Calculated properties

Compound; Case; Method; Remark; Result
wurtzite-phase ZnO(0001) ALD starting surface with 5.6 bridging hydroxyls (OH) per nm²; "reaction O-SnBr3* + H2O → O-SnBr2(OH)* + HBr (co-reactant's ligand exchange; following O-H* + SnBr4 → O-SnBr3* + HBr; the grafted Sn is bonded to one O and one OH of the surface), 1.08 nm² cell"; rev-vdW-DF2//r2SCAN+rVV10; "not checked against measurements; other bonds change too; the polar slab has an unscreened field; the reference surface relaxed to a lower form"; E(separated products) − E(separated reactants) 0.62 eV
OH-functionalized amorphous SiO2 (4.1 groups/nm²); "reaction O-H* + O-As(NMe2)2* → (O)2As(NMe2)* + HNMe2 (later ligand exchange; following O-H* + As(NMe2)3 → O-As(NMe2)2* + HNMe2; the grafted As is bonded to one O of the surface), 1.45 nm² cell"; HSE06-D3(BJ)//r2SCAN+rVV10 with a CCSD(T) cluster correction; "not checked against measurements; one patch of a glass that a learned potential made"; "ΔE_rxn (to separated products) 0.57 eV; ΔE to the adsorbed products (before desorption) 0.36 eV; energy cost of releasing the product molecule from the surface into the gas phase 0.22 eV"